{"compound": "Au3Ag12Cu", "space_group": "P4/mmm", "system": "Pd substituting for Au (site 1 of 2), 1 in 6", "method": "DFT (PBEsol)", "density of states within about 0.4 eV of the Fermi level [states/eV per atom]": 0.294}
{"compound": "FeCoAl2", "space_group": "Fm-3m", "system": "(110) surface, 6.0 Å film", "method": "HISS", "remark": "doubtful: it includes the strain energy of another functional's geometry", "surface energy [J/m2]": 0.87}